Computed values

We ran PBEsol on Al2Ga3As4Sb (R3m, no. 160) and found that its Hill-averaged shear modulus G_H is 31.53 GPa, its Young's modulus (Voigt–Reuss–Hill average) is 81.40 GPa, its C11 is 107.5 GPa, its C12 is 51.68 GPa, its C13 is 33.35 GPa and its C33 is 132.3 GPa. We ran MACE-MPA-0 (machine-learned potential) on SnSi7Ge8 (F-43m, no. 216) and found that its Hill-averaged shear modulus G_H is 37.02 GPa, its Young's modulus (Voigt–Reuss–Hill average) is 94.42 GPa, its C11 is 106.1 GPa, its C12 is 52.06 GPa, its C44 is 45.70 GPa and its VRH Poisson's ratio is 0.275. When SnCdMg3SiO8 (R3m, no. 160) is calculated with SevenNet-0 (machine-learned potential), the Hill-averaged shear modulus G_H is 52.27 GPa, the Young's modulus (Voigt–Reuss–Hill average) is 139.0 GPa, the maximum zone-centre vibrational frequency of the computational cell is 729.8 1/cm and the Mg4SnSiO8–Cd4SnSiO8 mixing energy (F-43m endmembers as reference) is 28.94 meV per atom. When Ga3AlN2P2 (Pm, no. 6) is calculated with PBEsol (remark: doubtful), the Hill-averaged shear modulus G_H is 65.44 GPa, the Young's modulus (Voigt–Reuss–Hill average) is 166.0 GPa, the VRH Poisson's ratio is 0.268, the Vickers hardness (empirical model) is 9.882 GPa, the longitudinal wave velocity of the polycrystalline aggregate is 6.771 km/s and the shear sound speed (polycrystalline) is 3.811 km/s.